Calculated properties

Calculations on Ti3TaO7 (C2221) with PBEsol+U yield a magnetization M of 0.2 Bohr magnetons per atom.